r2SCAN+rVV10 run on Cu monomer on Mo(110) with a quarter of the first-layer atoms replaced by Ti (remark: not checked against measurements; the added element's arrangement is assumed) finished: lowest hopping diffusion barrier = 0.413 eV
HSE06 on r2SCAN geometries run on amorphous InGaZnO4 of low density (5.53 g/cm³), O atom (bonded to 2 In and 1 Zn at 1.91 to 2.19 Å), defect-free, quenched sample 6 (remark: such values missed their lab check; a learned potential made the glass; the sign means little, as η is near 1) finished: C_Q (e²qQ/h) of ¹⁷O = 2.03 MHz
binary-encounter-Bethe (BEB) theory on Hartree-Fock orbitals with an ωB97M-V threshold run on gaseous MoCl4(NMe2), name: tetrachloro(dimethylamido)molybdenum (remark: not checked against measurements; Hartree-Fock's electronic state may differ from DFT's) finished: Maxwellian-averaged ionization rate coefficient at an electron temperature of 2 eV = 5.5e-16 m³/s, Maxwellian-averaged ionization rate coefficient at an electron temperature of 3 eV = 4.6e-15 m³/s, Maxwellian-averaged ionization rate coefficient at an electron temperature of 5 eV = 3e-14 m³/s, Maxwellian-averaged ionization rate coefficient at an electron temperature of 10 eV = 1.6e-13 m³/s
HSE06 (partly with r2SCAN force constants) + T-matrix and Boltzmann transport run on zinc-blende InAs (F-43m), B on In's site, neutral, 1e20 defects/cm³ (remark: the same calculation in r2SCAN missed its lab check) finished: κ_L (300 K, defect mass perturbation only) = 21.1 W m-1 K-1, κ_lat at 300 K with the defect modeled as a pure force-constant perturbation = 19.3 W m-1 K-1